Computed values

crystal & space group & system & theory & remark & result \\
\hline
TiSn$_4$O$_{10}$ & No. 2 & - & HSE06 & - & ΔH$_f$ -2.0 eV/atom \\
BiSc$_3$Te$_2$ & No. 166 & (01$\bar{1}$8) face & r2SCAN+rVV10 & - & surface energy per unit area 0.8 J/m² \\
TbAu2Si2 & I4/mmm & - & r2SCAN & - & bulk elastic modulus 128 GPa \\
NiBaO3(11-20) surface & P63cm & no spin & r2SCAN & - & ionization potential 3.9 eV \\
C15 HfW$_2$ & No. 227 & - & r2SCAN, with independent particles & - & k (film, λ = 193 nm) 2.40; film n at 193 nm 2.28; thickness for OD 3 at 193 nm 43 nm \\
ZnAlPS & Pmn21 & - & HSE06 & - & calculated direct band gap 2.96 eV; density 3.19 g/cm^3; decomposition energy (negative if stable) -2 meV/atom \\
orthorhombic strontium stannate & No. 62 & - & r2SCAN & - & Sn s contribution to the conduction band minimum 43.8 % \\
SrIn$_{12}$O$_{19}$ & No. 194 & - & r2SCAN+rVV10 & - & ΔH$_f$ -1.9 eV/atom \\
orthorhombic ZnGeN2 & Pna21 & - & HSE06 with spin-orbit coupling & - & HSE06 VBM valley splitting 0.000 meV; HSE06 Rashba fraction of the CBM spin texture 0.00 %; Rashba contribution to the spin texture at the valence band edge (HSE06) 0.00 % \\
AgZn$_2$BO$_4$ & No. 121 & - & G₀W₀@r2SCAN & - & electron Fermi-surface complexity factor from one-shot GW 1; minimum eigenvalue of the G0W0 electron effective mass tensor 0.29 m0; electron effective mass m* from one-shot GW along the axis of largest mass 0.31 m0; assured electron complexity factor (G0W0) 1; assured electron density-of-states effective mass (G0W0) 0.29 m0 \\
InSbSe & No. 62 & carriers: electrons, per-atom: 0.1 & r2SCAN & - & r2SCAN superconducting transition temperature at a doping of 0.1 electrons per atom 9.8 K; r2SCAN-based critical temperature for superconductivity in anisotropic theory under n-type doping of 0.1 electrons per atom 10.0 K; λ (r2SCAN, electron doping of 0.1 e/atom) 2.39; logarithmic average phonon frequency ω$_{log}$ at a doping of 0.1 electrons per atom in r2SCAN 4.1 meV \\
InSiO3 & P-31m & - & DD-RSH-CAM with spin-orbit coupling & - & calculated bandgap energy 4.7 eV \\
Sn$_4$SbTe$_7$ & No. 164 & (0001) face & r2SCAN+rVV10 & - & surface energy per unit area 0.2 J/m² \\
Cs$_2$BeO$_2$ & No. 14 & - & r2SCAN+rVV10 with independent particles and HSE06's gap, at long wavelengths & - & IPA birefringence Δn(0) in the static limit 0.048; n(0) (IPA) 1.76 \\
FeVSbO6 & P42nm & - & r2SCAN+U & - & ΔH$_f$ -2.0 eV/atom \\
Ca$_4$Nb$_{25}$O$_{40}$ & No. 10 & (001) face & r2SCAN & - & surface energy per unit area 0.7 J/m² \\
Hf$_2$TaGe$_2$ & No. 127 & - & r2SCAN & - & spectral bandwidth of optical hyperbolicity 0.00 eV; chroma √(a*² + b*²) 3; CIELAB L* 73.3; a* value 0.00; yellowness (b*) 3; lowest plasma energy ħω_p over all polarisations 3.48 eV \\
Ti$_3$ZnO & No. 63 & (130) face & r2SCAN & - & surface energy per unit area 1.8 J/m² \\
FeGa$_2$Al$_6$ & No. 189 & - & r2SCAN+rVV10, for the best-conducting or the mean polarisation & above a zero of ε1 at 1.27 eV that is too damped to count & lowest plasmon resonance energy (max-conductivity or avg. polarization) 16.41 eV \\
Li$_2$BaPbO$_4$ & No. 121 & - & r2SCAN & - & ion-clamped dielectric constant (r²SCAN) 4.01 \\
Ti2MnB2 & P4/mbm & - & r2SCAN & - & ρλ figure of merit 19.3 10⁻¹⁶ Ω m²; ρ × λ (best axis) 10.5 10⁻¹⁶ Ω m²; resistivity scaling figure of merit ρ$_0$ × λ (worst axis) 33.1 10⁻¹⁶ Ω m²; net transport spin polarization along the majority-spin direction 0.00 % \\
CdMnSn$_2$O$_6$ & No. 146 & - & r2SCAN & - & largest atom-resolved magnetic moment 4.18 Bohr magnetons; μ_0M_s 0.00 T; min(E$_{non}$-FM) − E$_{FM}$ -3 meV per magnetic atom \\
NiV$_2$Te$_2$O$_{10}$ & No. 2 & - & r2SCAN+U & - & density 5.35 g/cm^3; decomposition energy (negative if stable) -9 meV/atom \\
KLaSi(CN$_2$)$_4$ & No. 18 & - & r2SCAN+rVV10 & - & magnetic moment 0.0 μB per atom \\